DFT results

RuScTa₂ (010) surface in Immm, 9.0 Å slab | HSE06 | electronic DOS in a window of about ±0.2 eV centered on the Fermi energy 0.662 states/eV per atom
Cu₅Pd₄ (110) surface in I4/mmm, 17.0 Å slab | r2SCAN | electronic DOS in a window of about ±0.2 eV centered on the Fermi energy 0.490 states/eV per atom